First-principles data

IrF2* on Ir(100) by rev-vdW-DF2 (remark: some starts fell apart, so it may be short-lived) => nearest-neighbour distance from adsorbate Ir to surface Ir 2.55 Å, longest Ir-F bond length in the adsorbate 1.93 Å